Formula & Space group & Case & Method & Remark & Result \\
\hline
Si–O bond cleavage in SiF3-OSi(OH)3 (SiO2 cluster model) by acetic acid in aqueous solution & - & 3 additional explicit water molecules, 1 M etchant, associative mechanism & ωB97M-V/SMD//B3LYP-D4 & this method missed its lab check & electronic energy ΔE of the prereaction complex referenced to the free reactants -51.6 kJ/mol; electronic energy ΔE of the first TS (formation of the silicon-oxygen bond) with the isolated reactants as zero -48.5 kJ/mol; Eel(INT1, adduct) − Eel(separated reactants) -52.0 kJ/mol; second-transition-state electronic energy ΔE measured from the isolated reactants (Si–O bond making) -28.6 kJ/mol; INT2 (adduct) electronic energy relative to infinitely separated reactants -58.6 kJ/mol; third-transition-state electronic energy ΔE measured from the isolated reactants (Si–O bond scission accompanied by H transfer) -20.0 kJ/mol \\
cation–anion co-doped tetragonal HfO2 (P42/nmc) with Y on 3.12% of cation sites and H on 1.56% of anion sites & - & fully relaxed Hf31YO63H supercell, one special quasi-random structure & hybrid DFT (HSE06) & not checked against measurements; the tetragonal cell is distorted, and is tetragonal only on average & calculated electronic band gap (counting any defect levels) 6.2 eV \\
trinickel silicide & Pm-3m, no. 221 & hafnium impurity atoms dissolved, Δμi ≤ 0 and vacancy E_f ≥ 0 as the only bounds on the rich limits, no limits from other compounds & RPBE on r2SCAN geometries & the same calculation in r2SCAN missed its lab check; this route is in doubt & Q (V_Ni mechanism, equilibrium, Ni-rich, from the most stable site) 3.85 eV; equilibrium Ea for Ni-vacancy-assisted diffusion from the ground-state site, Si-rich 1.40 eV \\
gaseous SnHBr & - & name: bromohydridotin & binary-encounter-Bethe (BEB) theory on G0W0 levels//ωB97X-D3(BJ) & not checked against measurements & total EI cross section (10 eV) 0.213 Å²; total EI cross section (12 eV) 1.17 Å²; total EI cross section (15 eV) 3.10 Å²; total EI cross section (20 eV) 5.67 Å²; total EI cross section (30 eV) 8.41 Å²; total EI cross section (50 eV) 9.74 Å² \\
rutile tin(IV) oxide & P42/mnm, no. 136 & tantalum-on-tin substitution neighboring a gallium-on-tin substitution (Ta_Sn–Ga_Sn), ground-state configuration in each charge state & DD-r2SCAN & the supercell may bias an open shell's anisotropy; not checked against measurements & strain derivative of the defect formation energy, dE_f/dε, for biaxial tension in the (001) plane, q = +1, EF at the VBM 59 meV/%; dE_f/dε (uniaxial stress ∥ [100], tensile ε > 0, q = +1, EF = E_VBM) 12 meV/% \\
In-Zn-O in the amorphous phase (In:Zn at. ratio 2:1) & - & O atom (bonded to 3 In at 2.05 to 2.12 Å), quenched structure 5, no defects & DFT (r2SCAN) & such values missed their lab check; a learned potential made the glass & electric quadrupole coupling constant C_Q of the O-17 nucleus 5.54 MHz; quadrupolar asymmetry parameter ηQ 0.34 \\
amorphous oxide with a metal composition of In:Ga:Zn = 1:3:6 & - & Zn atom (bonded to 4 O; 2.84 Å from the defect) at interstitial H (charge -1; as H on metal; nearest metals Zn at 1.6 Å, Zn at 1.7 Å, Zn at 2.8 Å, Zn at 2.8 Å and Ga at 2.9 Å) & DFT (r2SCAN) & such values missed their lab check; a learned potential made the glass; usually not the lowest form at this charge; includes a lasting rearrangement of the glass & ⁶⁷Zn NMR quadrupolar coupling parameter C_Q 13.5 MHz; quadrupolar asymmetry parameter ηQ 0.85 \\
elementary step CH3CH(CH3)NCCH2* → CH3C(CH3)NCCH2* + H* on the Al/Cu-terminated η2-CuAl(001) surface, with cell axes ordered b < c < a & - & - & harmonic transition-state theory on optB88-vdW//rev-vdW-DF2 & the same calculation in rev-vdW-DF2 missed its lab check on barriers & base-10 logarithm of the forward reaction rate constant in s⁻¹ at 200 °C 5.0; base-10 logarithm of the forward reaction rate constant in s⁻¹ at 300 °C 6.5; base-10 logarithm of the forward reaction rate constant in s⁻¹ at 400 °C 7.5; log10(k_rev/s⁻¹) at 300 °C, per site at unit coverages 10.0; log10 of the reactive sticking probability at 300 °C 0.0 \\